DFT results

Calculations on the (102) surface of CaGdMg₂ intermetallic in P4/mmm with r²SCAN+rVV10 yield a surface energy of 0.9 J/m^2.

Calculations on the (1-10) surface of CaSi2B2O8 in P-1 with r²SCAN+rVV10 yield a surface energy of 0.9 J/m^2.

With DFT (r2SCAN), we obtain for the (010) surface of magnesium vanadium nitride (Mg₂VN₃) in Cmc2₁ a surface energy of 1.7 J/m^2.

Calculations on the (001) surface of HfTiGe4 in Amm2 with DFT (r2SCAN) yield a surface energy of 1.3 J/m^2.